NbSb2AsO8 (Pc) (no spin) was studied in r2SCAN+rVV10, where its density equals 6.08 g/cm³ and its cohesive energy equals 5.01 eV/atom.

Within r2SCAN, orthorhombic VWB$_2$ (Amm2, #38) is found to have a density of 11.02 g/cm³, an energy above competing phases of -14 meV/atom, a cohesive energy of 6.95 eV/atom and a states at Fermi level of 0.42 per eV per atom.

orthorhombic silver(III) oxide (Fdd2, #43) was studied in r2SCAN, where its density equals 7.00 g/cm³, its energy above competing phases equals 86 meV/atom and its cohesive energy equals 2.90 eV/atom. Measurements on it find a density of 7.084 g/cm³.

CaY4Si3O13 (P63) was studied in r2SCAN, where its density equals 4.45 g/cm³, its energy above competing phases equals -15 meV/atom and its cohesive energy equals 6.89 eV/atom.